Calculated properties

When LiLu3O5 in C2 (site: Lu1) is calculated with r2SCAN+U, at the ground state's structure, the estimated 5d level depth (EC − E_5d) of divalent europium is 0.05 eV.
When cubic BaF2 is calculated with r2SCAN+U ΔSCF estimate, the estimated 5d level depth (EC − E_5d) of divalent europium is 0.33 eV.